We ran the relaxation of a second structure type (r2SCAN) on KSrSb in F-43m and found that its change in DFT band gap on transformation to the ZrBeSi-type structure is -0.82 eV and its volume change on transformation to the ZrBeSi-type structure is -17.4 %.